Calculated properties

Formula, Case, Theory, Remark, Result
"bare TaN(100) (cubic, distorted)", "reaction MoCl5 → MoCl4* + Cl* at a full inhibitor layer of pyridine (bound by pyridine → C5H4N* + ½ H2; 5.2 per nm²), less one molecule per cell,, 1.54 nm² periodic slab model", r2SCAN+rVV10, not checked against measurements; the ideal slab's distortion is peculiar to this cell, ΔE_r for forming the adsorbed products from the non-interacting reactants -3.06 eV
amorphous InGaZnO4 with 6.9 OH per nm², "reaction Ru(dmbd)(CO)3 → Ru(dmbd)(CO)2* + CO (Ru(dmbd)(CO)3 = tricarbonyl(2,3-dimethylbutadiene)ruthenium), 1.16 nm² cell, gas at 10 Pa", transition-state theory on r2SCAN+rVV10, not checked against measurements; one patch of a glass that a learned potential made; the slab has a lower form, "E_a,des of the gaseous product at 250 °C (Arrhenius) 0.25 eV; log10 of the pre-exponential factor for product desorption in s⁻¹ at 250 °C 14.8; log10(k_des/s⁻¹) of the gaseous product at 250 °C 12.4"
"hydroxylated (1̄11) surface of monoclinic ZrO₂, with 4.5 bridging OH groups per nm²", "tetrakis(dimethylamido)zirconium adsorbed on a full inhibitor layer of butanethiol (bound by BuSH + OH* → C4H9S* + H2O; 3.0 per nm²), 1.33 nm² slab cell, gas phase at 10 Pa", transition-state theory on ωB97M-V//r2SCAN+rVV10, not checked against measurements; with estimated vibrations, "log10 of the equilibrium site occupancy (fraction of sites) by the intact molecule at 250 °C, neglecting reactions -10.1"
amorphous SiO₂ surface bearing 4.1 OH groups per nm², "reaction O-H* + MoO2Cl2 → O-MoO2Cl* + HCl at a full inhibitor layer of (dimethylamino)dimethyl(octyl)silane (bound by SiMe2(nOct)(NMe2) + H* → SiC10H23* + C2H7N; 2.8 per nm²), 1.45 nm² slab cell, gas phase at 10 Pa", transition-state theory on optB88-vdW//r2SCAN+rVV10, not checked against measurements; an unconfirmed saddle; one patch of a glass that a learned potential made; the separated products may be too high; the slab has a lower form; with estimated vibrations, "common logarithm of the net per-site reaction rate in s⁻¹ at 250 °C, competition from other reactions ignored -16.1; common logarithm of the net per-site reaction rate in s⁻¹ at 400 °C, competition from other reactions ignored -12.5; common logarithm of the net per-site reaction rate in s⁻¹ at 550 °C, competition from other reactions ignored -10.3"
bare (100) face of TiN, "reaction [C2H6N]* + Mo(cht)(CO)3 → [C2H6N]Mo(cht)(CO)2* + CO (Mo(cht)(CO)3 = tricarbonyl(cycloheptatriene)molybdenum) at a full inhibitor layer of bis(dimethylamino)dimethylsilane (bound by SiMe2(NMe2)2 → SiC4H12N* + C2H6N*; 1.1 per nm²), less one molecule per cell,, 1.78 nm² slab cell, gas phase at 10 Pa", transition-state theory on r2SCAN+rVV10, not checked against measurements; a spectator ligand has slipped on or left its metal; an unconfirmed saddle; other bonds change too; with estimated vibrations, "log10(ν / s⁻¹) of the reaction out of the adsorbed state at 250 °C 13.1; lg(k/s⁻¹) for the reaction starting from the adsorbed state, 250 °C -15.7"
"NH₂/H-terminated Si(100)-(2×1) (one of each per dimer, all NH₂ on the same side of the dimer row)", "MoO2Cl2 adsorbed, 1.18 nm² periodic slab model", r2SCAN+rVV10, -, nearest-neighbor distance from the molecule's Mo to surface N 2.34 Å; nearest-neighbor distance from the molecule's Cl to surface H 2.45 Å; maximum Mo-Cl bond strain in the molecule on adsorption 8 %
pristine Ru(0001), "reaction Ru(EtCp)2 → C14H17Ru* + H* (by C-H scission; Ru(EtCp)2 = bis(ethylcyclopentadienyl)ruthenium) at a full inhibitor layer of FC6H4NH2 (bound by FC6H4NH2 → C6H5NF* + ½ H2; 2.5 per nm²), 1.57 nm² slab cell, gas phase at 10 Pa", transition-state theory on rev-vdW-DF2//r2SCAN+rVV10, not checked against measurements; with estimated vibrations, "k_B T² d ln k/dT for the reaction from the adsorbed state at 250 °C 1.06 eV; lg(k/s⁻¹) for the reaction starting from the adsorbed state, 250 °C 2.6; lg(k_rev/s⁻¹), T = 250 °C 5.7; decadic logarithm of the reaction probability per incident molecule at 250 °C -9.5"
pristine Cu(111), "reaction C6H5S* + H2O → PhSH + OH* at a full inhibitor layer of benzenethiol (bound by PhSH → C6H5S* + ½ H2; 5.4 per nm²), 1.48 nm² periodic slab model", optB88-vdW//r2SCAN+rVV10, r2SCAN+rVV10 missed its lab check on layers' densities and losses, transition-state energy relative to the separated reactants 0.69 eV; ΔE_r for forming the adsorbed products from the non-interacting reactants 0.50 eV; ΔE_rxn (separated reactants → separated products) 0.92 eV; by-product desorption energy 0.41 eV
pristine W(110), "WOCl4 adsorbed on a full inhibitor layer of butanethiol (bound by BuSH → C4H9S* + ½ H2; 6.1 per nm²), 1.48 nm² slab cell, gas phase at 10 Pa", transition-state theory on optB88-vdW//r2SCAN+rVV10, "not checked against measurements; the adsorbed precursor is ionized, so this holds only at about one per cell; with estimated vibrations", "log10 of the equilibrium site occupancy (fraction of sites) by the intact molecule at 400 °C, neglecting reactions -2.9"
bare Mo(110) versus β-Si3N4(0001) with 6.0 Cl and 6.0 NH per nm², "initial uptake of MoCl5 with no inhibitor, precursor at 10 Pa", transition-state theory on r2SCAN+rVV10 (no better than guessing on published processes), "this method missed its lab check on sticking probabilities; first steps on ideal surfaces, not a film's selectivity; this approach missed its lab check on selectivity; uptake on Mo(110) may be too high", "log10 uptake-rate ratio, Mo(110) vs. Cl-terminated Si₃N₄, at 250 °C 19.8; log10 uptake-rate ratio, Mo(110) vs. Cl-terminated Si₃N₄, at 400 °C 16.4; log10 uptake-rate ratio, Mo(110) vs. Cl-terminated Si₃N₄, at 550 °C 15.1"
"Si₀.₅Ge₀.₅(100) with OH on the Si end and H on the Ge end of each dimer, placed on alternate sides of the row", "reaction Ge-H* + Ru(tmm)(CO)3 → Ge-Ru(CO)3(tmm·H)* (Ru(tmm)(CO)3 = tricarbonyl(trimethylenemethane)ruthenium) at a full inhibitor layer of (dimethylamino)trimethylsilane (bound by SiMe3(NMe2) + H* → SiC3H9* + C2H7N; 3.3 per nm²), 1.22 nm² slab cell, gas phase at 10 Pa", transition-state theory on ωB97M-V//r2SCAN+rVV10, "not checked against measurements; a structure isn't fully relaxed; from a constrained structure, not a true saddle; one random arrangement of the alloy; with estimated vibrations", "k_B T² d ln k/dT for the reaction from the adsorbed state at 250 °C 4.51 eV; lg(k/s⁻¹) for the reaction starting from the adsorbed state, 250 °C -30.6; decadic logarithm of the reaction probability per incident molecule at 250 °C -44.2"
bare tetragonal W₂N(001) in the β-Mo₂N structure, "bis(ethylcyclopentadienyl)ruthenium adsorbed on a full inhibitor layer of (dimethylamino)trimethylsilane (bound by SiMe3(NMe2) → SiC5H14N* + ½ H2; 2.0 per nm²), less one molecule per cell,, 1.46 nm² periodic slab model", r2SCAN+rVV10, its electronic state is in doubt; the slab has a lower form, nearest-neighbor distance from the molecule's C to surface W 2.27 Å; Ru height of the precursor above the pristine layer's top heavy atom -0.9 Å; net charge of the adsorbed molecule by Bader charge analysis -0.90 e
wurtzite-type CoO(0001) surface with a bridging OH coverage of 5.7 nm⁻² (model of the native oxide of Co), "HfCl4 adsorbed on a full inhibitor layer of butylphosphonic acid (bound by BuPO3H2 → PC4H10O3* + H*; 2.8 per nm²), less one molecule per cell,, 1.40 nm² periodic slab model", r2SCAN+rVV10, not checked against measurements; includes a rearrangement of the surface, "adsorption energy for molecular (undissociated) adsorption, negative if favourable -3.08 eV"
"hydroxylated m-HfO₂(1̄11) (2.3 terminal OH/nm², 2.3 bridging OH/nm²)", "reaction Mo(CO)6 → MoC6O6* (in which the surface's O-H bond parts), 1.31 nm² slab cell, gas phase at 10 Pa", transition-state theory on HSE06-D3(BJ)//r2SCAN+rVV10, r2SCAN+rVV10 missed its lab check on sticking probabilities, "k_B T² d ln k/dT for the reaction from the adsorbed state at 250 °C 0.64 eV; lg(k/s⁻¹) for the reaction starting from the adsorbed state, 250 °C 5.6; lg(k_rev/s⁻¹), T = 250 °C 5.0; log10 of the forward turnover frequency in s⁻¹ at 250 °C, neglecting the reverse reaction 0.5"
a-Si₃N₄ slab terminated by NH₂ (4.3 nm⁻²) and NH (4.3 nm⁻²), "bis(1-dimethylamino-2-propoxo)copper adsorbed, 2.33 nm² slab cell, gas phase at 10 Pa", transition-state theory on HSE06-D3(BJ)//r2SCAN+rVV10, not checked against measurements; one patch of a glass that a learned potential made; the slab has a lower form, "log10 of the equilibrium site occupancy (fraction of sites) by the intact molecule at 250 °C, neglecting reactions -1.4"
amorphous Al₂O₃ surface bearing 7.2 OH groups per nm², "reaction O-H* + WOCl4 → O-WOCl3* + HCl at a full inhibitor layer of (dimethylamino)trimethylsilane (bound by SiMe3(NMe2) + H* → SiC3H9* + C2H7N; 2.7 per nm²), 1.11 nm² slab cell, gas phase at 10 Pa", transition-state theory on r2SCAN+rVV10, not checked against measurements; one patch of a glass that a learned potential made; the slab has a lower form; with estimated vibrations, "k_B T² d ln k/dT for the reaction from the adsorbed state at 400 °C 1.21 eV; log10(ν / s⁻¹) of the reaction out of the adsorbed state at 400 °C 11.9; lg(k/s⁻¹) for the reaction starting from the adsorbed state, 400 °C 2.9; lg(k_rev/s⁻¹), T = 400 °C 9.9; decadic logarithm of the reaction probability per incident molecule at 400 °C -9.6"
"amorphous Ta2O5 with 4.7 OH per nm², carrying the product of Mo(cht)(CO)3 → Mo(cht)(CO)2* + CO", "H2 adsorbed, 1.27 nm² cell, gas at 10 Pa", transition-state theory on ωB97M-V//r2SCAN+rVV10, not checked against measurements; one patch of a glass that a learned potential made; the slab has a lower form, "log10 of the equilibrium site occupancy (fraction of sites) by the intact molecule at 250 °C, neglecting reactions -8.3"
Ru(0001) surface covered by disordered RuO₂ with 3.8 OH/nm² (Ru native-oxide model), "HfCl4 adsorbed on a full inhibitor layer of 3-hexyne (bound by hexyne → C6H10*; 0.6 per nm²), 1.57 nm² periodic slab model", r2SCAN+rVV10, not checked against measurements; one patch of a glass that a learned potential made, "adsorption energy for molecular (undissociated) adsorption, negative if favourable -2.81 eV"
rutile SnO₂(110) terminated by 4.7 terminal and 4.7 bridging OH groups per nm², "reaction O-H* + MoCl5 → O-MoCl4* + HCl at a full inhibitor layer of (dimethylamino)trimethylsilane (bound by SiMe3(NMe2) + H* → SiC3H9* + C2H7N; 2.3 per nm²), 1.29 nm² periodic slab model", HSE06-D3(BJ)//r2SCAN+rVV10, not checked against measurements; sensitive to the slab's thickness, ΔE_rxn (separated reactants → separated products) 1.16 eV
"amorphous MoO3 with 4.1 OH per nm² (a model of molybdenum's native oxide), carrying the product of O-H* + Ru(acac)3 → O-Ru(acac)2* + Hacac", "H2 adsorbed, 1.46 nm² cell", optB88-vdW//r2SCAN+rVV10, not checked against measurements; one patch of a glass that a learned potential made; the precursor's own reaction is doubtful, "adsorption energy for molecular (undissociated) adsorption, negative if favourable -0.11 eV"
pristine Mo(110), "full inhibitor layer of 1-hexene (bound by BuCHCH2 → BuCHCH2*), 1.54 nm² supercell, coverage of 3.3 molecules/nm²", r2SCAN+rVV10, this method missed its lab check on layers' densities and losses; another form of the layer is likelier, average ΔE of reaction per molecule -2.13 eV
4H-SiC(0001) surface with one OH group bonded to each topmost Si, "reaction Ru(PhEt)(Et-chd) → Ru(PhEt)* + Et-chd (with further changes of bonds; Ru(PhEt)(Et-chd) = (1-ethyl-1,4-cyclohexadiene)(ethylbenzene)ruthenium), 0.98 nm² periodic slab model", r2SCAN+rVV10, "this method missed its lab check on barriers; a lower path may exist; crowded by its periodic images; from a constrained structure, not a true saddle; on the hexagonally stacked one of this polytype's two terraces", activation barrier relative to the adsorbed state 2.77 eV
pristine Rh(111), "reaction Ru(EtCp)2 → C14H17Ru* + H* (by C-H scission; Ru(EtCp)2 = bis(ethylcyclopentadienyl)ruthenium) at a full inhibitor layer of (dimethylamino)trimethylsilane (bound by SiMe3(NMe2) → SiC5H14N* + ½ H2; 2.0 per nm²), less one molecule per cell,, 0.99 nm² periodic slab model", r2SCAN+rVV10, not checked against measurements; r2SCAN+rVV10's magnetism here may be an artefact, "transition-state energy relative to the separated reactants -0.52 eV; TS energy on the inhibited surface relative to that on the uninhibited surface, each at its best site 1.34 eV; ΔE_r for forming the adsorbed products from the non-interacting reactants -1.29 eV"